First-principles data

Task: estimate the LDA result for BST50 (space group #225) (remark: doubtful: the cell and its end members may not have kept one structure).
Answer: mixing enthalpy with respect to Pm-3m SrTiO3 and Pm-3m BaTiO3 7.015 meV per atom